DFT results

We ran r2SCAN+rVV10 on monoclinic La₄Sb₂PN₂ in #12 and found that its interband ε2 (0.5 eV) is 3.9, its interband ε2 (0.75 eV) is 2.5, its interband ε2 (1 eV) is 3.4, its interband ε2 (1.25 eV) is 4.6, its interband ε2 (1.5 eV) is 4.3 and its interband ε2 (2 eV) is 3.6. When monoclinic ZnBa₂F₆ in #14 is calculated with r2SCAN shifted to the HSE06 gap, the refractive index at long wavelengths is 1.50, the electronic permittivity is 2.25, the refractive index at 589 nm is 1.51, the birefringence at long wavelengths is 0.018, the birefringence at 589 nm is 0.019 and the Abbe number is 93. We ran r²SCAN on tetragonal In₅AgLa in #123 and found that its formation energy is -0.36 eV per atom. We ran r²SCAN on CaLa4Sn15 in P4/mmm and found that its interband ε2 (3 eV) is 11 and its interband ε2 (5 eV) is 6.0. When CoCu in R-3m is calculated with r²SCAN, the reflectance (450 nm) is 61 %, the reflectance (550 nm) is 70 %, the reflectance (633 nm) is 71 % and the reflectance (650 nm) is 72 %. We ran r²SCAN on MoGa in P4/nmm and found that its states at the Fermi level is 0.50 per eV per atom. We ran r²SCAN on monoclinic MgCaGe₂S₆ in #15 and found that its mean Bader charge (Ca) is 1.54 e, its mean Bader charge (Mg) is 1.71 e, its mean Bader charge (Ge) is 1.46 e and its mean Bader charge (S) is -1.03 e. We ran r2SCAN+rVV10 on triclinic C₃₂H₃₀Si₂ in #2 and found that its hole mass (at 22° from [1−10]) is 5.2 m_e and its hole mass (at 9° from [110]) is 13 m_e.